Calculated properties

[r²SCAN] InRbP2O7 (space group P2_1/c): rubidium electric field gradient (V_zz) = -3.46 ×10²¹ V/m², (V_xx − V_yy)/V_zz at the Rb site = 0.15, abs(C_Q) for Rb = 11.2 MHz, max. NQR freq. (Rb) = 5.60 MHz, indium electric field gradient (V_zz) = -2.93 ×10²¹ V/m², (V_xx − V_yy)/V_zz at the In site = 0.19
[r²SCAN] La-Co-Ga compound La3Co2Ga3 (space group C2/m): cobalt electric field gradient (V_zz) = 10.1 ×10²¹ V/m², (V_xx − V_yy)/V_zz at the Co site = 0.25, abs(C_Q) for Co = 102 MHz, max. NQR freq. (Co) = 21.8 MHz
[r²SCAN] MgGaAlGe (space group Pm): magnesium electric field gradient (V_zz) = -0.68 ×10²¹ V/m², (V_xx − V_yy)/V_zz at the Mg site = 0.39, abs(C_Q) for Mg = 3.26 MHz, max. NQR freq. (Mg) = 0.951 MHz, gallium electric field gradient (V_zz) = -7.27 ×10²¹ V/m², (V_xx − V_yy)/V_zz at the Ga site = 0.42
[r²SCAN] La-Cu-Au compound LaCuAu3 (space group Cmcm): lanthanum electric field gradient (V_zz) = 3.38 ×10²¹ V/m², (V_xx − V_yy)/V_zz at the La site = 0.34, abs(C_Q) for La = 16.9 MHz, max. NQR freq. (La) = 3.57 MHz, copper electric field gradient (V_zz) = 1.42 ×10²¹ V/m², (V_xx − V_yy)/V_zz at the Cu site = 0.00
[r2SCAN+rVV10] RbAgMnTe2 (rubidium silver manganese telluride) (space group Cmme): rubidium electric field gradient (V_zz) = 1.79 ×10²¹ V/m², (V_xx − V_yy)/V_zz at the Rb site = 0.22, abs(C_Q) for Rb = 5.77 MHz, max. NQR freq. (Rb) = 2.91 MHz, silver electric field gradient (V_zz) = -17.7 ×10²¹ V/m², (V_xx − V_yy)/V_zz at the Ag site = 0.31
[r²SCAN] Sc2ZrFe4Si4 (space group Immm): scandium electric field gradient (V_zz) = -1.33 ×10²¹ V/m², (V_xx − V_yy)/V_zz at the Sc site = 0.71, abs(C_Q) for Sc = 7.09 MHz, max. NQR freq. (Sc) = 1.44 MHz, zirconium electric field gradient (V_zz) = -2.66 ×10²¹ V/m², (V_xx − V_yy)/V_zz at the Zr site = 0.49
[r²SCAN] SnScAgSeS2 (space group Cmcm): tin electric field gradient (V_zz) = 14.9 ×10²¹ V/m², (V_xx − V_yy)/V_zz at the Sn site = 0.93, selenium electric field gradient (V_zz) = -16.2 ×10²¹ V/m², (V_xx − V_yy)/V_zz at the Se site = 0.21, sulfur electric field gradient (V_zz) = 8.23 ×10²¹ V/m², (V_xx − V_yy)/V_zz at the S site = 0.16
[r²SCAN] Nb2Ru5Ge (niobium ruthenium germanide) (space group Pbam): niobium electric field gradient (V_zz) = -2.18 ×10²¹ V/m², (V_xx − V_yy)/V_zz at the Nb site = 0.77, abs(C_Q) for Nb = 16.9 MHz, max. NQR freq. (Nb) = 2.67 MHz, germanium electric field gradient (V_zz) = 5.81 ×10²¹ V/m², (V_xx − V_yy)/V_zz at the Ge site = 0.89